{"compound": "Li2 Nb1 O6 V1", "space_group": "P4/m", "method": "GGA-PBE", "remark": "doubtful: it includes the strain energy of another functional's geometry", "formation energy [eV per atom]": -2.2}
{"compound": "Cu2 Ge1 Mg1 Te4", "space_group": "I-4", "system": "with the lattice vectors of MgCu2SnTe4", "method": "GGA-PBE", "average nearest-neighbor distance ⟨dNN⟩ [Å]": 2.673, "average nearest-neighbor distance at the 4-coordinate Ge site [Å]": 2.730}
{"compound": "HfMo2N3", "space_group": "P-6m2", "method": "SevenNet-l3i5 (machine-learned potential)", "K0 [GPa]": 296}
{"compound": "Ba1 Co1 La1 O4", "space_group": "Aea2", "method": "r²SCAN", "net magnetic moment μ [Bohr magnetons per atom]": 0.0}
{"compound": "Ga1 In1 P1 Sb1", "space_group": "Pmm2", "system": "(001) biaxial strain, ε = -1.6%", "method": "GGA-PBE", "atomic volume [Å^3/atom]": 28}
{"compound": "Br1 Cr1 Mg1 P1", "space_group": "Pmm2", "method": "HSE", "largest local magnetic moment (spin contribution) [μ_B]": 3.843}
{"compound": "Cd2 Mn2 Se1 Te3", "space_group": "P3m1", "system": "+0.5% uniaxial deformation along [1-100]", "method": "PET-OMat-S (machine-learned potential)", "atomic volume [Å^3/atom]": 26}
{"compound": "Ga3PAs2", "space_group": "P63mc", "method": "PBE0@PBE", "theoretical electronic band gap [eV]": 2.2}
{"compound": "Zn2SnGeO6", "space_group": "R3", "system": "-0.8% biaxial strain in the (10-10) plane", "method": "rigid-ion Morse (force field)", "strain energy per atom [meV per atom]": 1.654, "average in-plane normal stress (+ tensile, − compressive) [GPa]": -3.254}
{"compound": "Cr2 Ge1 La2 O9", "space_group": "C2/m", "method": "PBE+U", "largest local magnetic moment (spin contribution) [μ_B]": 2.480}
{"compound": "In1 Ti1", "space_group": "Pm-3m", "method": "DFT-LDA", "remark": "doubtful: it includes the strain energy of another functional's geometry", "E − E(CuPt-type) [meV per atom]": -28.06}
{"compound": "C2 In1 Lu6 Zn1", "space_group": "P4/mmm", "system": "under +2.25% shear between [001] and [110]", "method": "PET-OMat-S (machine-learned potential)", "strain energy per atom [meV per atom]": 1.989, "shear stress [GPa]": 1.327}
{"compound": "LuLaRu6Sn4", "space_group": "P6/mmm", "system": "at 3 GPa", "method": "r²SCAN", "degree of spin polarisation around EF [%]": -25.07, "largest local magnetic moment (spin contribution) [μ_B]": 0.617}
{"compound": "bismuth telluroiodide (BiTeI)", "system": "freestanding sheet, biaxial strain ε∥ = +1%", "method": "HSE03", "remark": "doubtful", "ionization potential [eV]": 6.3}
{"compound": "ordered AlSe0.5S0.5", "space_group": "P-6m2", "method": "PBE+D3(BJ)", "me* [m₀]": 0.80}
{"compound": "Ge1 Ir3 Si2 Ti3", "space_group": "P-6", "method": "GGA-PBEsol", "atomic volume [Å^3/atom]": 14}